With DD-r2SCANH, we obtain for CdMgSe2 in Amm2 (ε_biax = +1% in the (100) plane, all other strains zero) a theoretical lowest direct band-gap energy E_dir of 2.859 eV and a median of the optical transition energies of 7.149 eV.

Calculations on SnZnGePAs in P1 (ε_biax = +1% in the (001) plane) with hybrid DFT (HSE06) yield a theoretical lowest direct band-gap energy E_dir of 0.634 eV.